SiGe4 (R3m) was studied in r2SCAN, where its lowest optical phonon at the zone centre (negative if imaginary) equals 51.63 cm⁻¹, its mean lattice thermal conductivity at 300 K equals 43.90 W/(m K), its lattice thermal conductivity across the c axis at 300 K equals 49.94 W/(m K) and its mean lattice thermal conductivity at 300 K with a single isotope of each element equals 51.05 W/(m K).

Rb2AuI (P4/mmm) was studied in PBEsol, where its lowest optical phonon at the zone centre (negative if imaginary) equals 37.11 cm⁻¹, its mean electronic relative permittivity equals 4.336, its long-wavelength refractive index (mean over directions) equals 2.082 and its birefringence (extraordinary less ordinary index) equals -0.026.

InPS2Se2 (C2) was studied in PET-OMAD-S+D3(BJ) (machine-learned potential), where its lowest optical phonon at the zone centre (negative if imaginary) equals 53.47 cm⁻¹, its mean lattice thermal conductivity at 300 K equals 1.286 W/(m K) and its mean lattice thermal conductivity at 300 K with a single isotope of each element equals 1.300 W/(m K).

MgCd4SeTe4 (Imm2) was studied in PET-OMat-S (machine-learned potential), where its lowest optical phonon at the zone centre (negative if imaginary) equals 30.53 cm⁻¹.

Within r2SCAN, In3Ga2B2P7 (R3m) is found to have a lowest optical phonon at the zone centre (negative if imaginary) of 39.42 cm⁻¹.

Mg6IrRh2Cu3 (C2/m) (at 3 GPa) was studied in PBEsol, where its lowest optical phonon at the zone centre (negative if imaginary) equals 53.67 cm⁻¹.

Within PBEsol, CdGa4Bi4Te (R3m) (+1.5% biaxial strain in the (11-20) plane) is found to have a lowest optical phonon at the zone centre (negative if imaginary) of 21.26 cm⁻¹.

Within PBEsol, CrMo3Ru2 (R-3m) (-1.2% biaxial strain in the (11-20) plane) is found to have a lowest optical phonon at the zone centre (negative if imaginary) of 70.72 cm⁻¹.